Computed values

## tetragonal AlAg$_{5}$ (space group P4/mmm), Al$_{\mathrm{i}}^{0}$, 24-atom supercell
HSE06 results
near-Fermi-level density of states (DOS, window half-width ≈ 0.4 eV): 0.202 states/eV per atom

## Ti2Ru3Al (space group P4/mmm)
r²SCAN results
unit cell dimension a: 3.049 Å
lattice parameter c: 9.083 Å
ρ$_{calc}$: 8.379 g/cc
⟨d$_{NN}$⟩: 2.625 Å
min. internuclear distance: 2.616 Å